{"formula": "thermal atomic layer deposition of ruthenium on the Ru(101̄5) surface using Ru(acac)2(CO)₂ followed by O₂ and then H₂", "case": "doses: 10 Pa for 2 s then 100 Pa for 10 s then 100 Pa for 10 s, with 5 s purges, acac: acetylacetonate", "xc": "a mean-field microkinetic model on RPBE//rev-vdW-DF2 (worse than guessing on published processes)", "remark": "this model missed its lab check; every site acts as a step edge in the model; the precursor already loosens a ligand as it lands; the model has no sink for the precursor's carbon, so any that stays limits growth; no growth of Ru; that may be false, as this functional puts deposition too far uphill", "net growth per cycle (GPC) of Ru at 100 °C [atoms/nm²]": 0.00}
{"formula": "RuF₅/SiH₂Cl₂ thermal ALD process for RuSi on Ru/Si-terminated RuSi(110) (CsCl structure)", "case": "doses: 10 Pa for 2 s then 100 Pa for 10 s, with 5 s purges", "xc": "a mean-field microkinetic model on optB88-vdW//rev-vdW-DF2 (worse than guessing on published processes)", "remark": "this model missed its lab check; some by-products' volatility is assumed; saturation is unsure, as dense layers rebuild the surface; self-limited growth, off the film's composition; the amount may depend on the film's assumed reach; the outcome rests on a by-product's vapour pressure, which is very unsure", "net growth per cycle (GPC) of Ru at 200 °C [atoms/nm²]": 17, "net growth per cycle (GPC) of Si at 200 °C [atoms/nm²]": 26}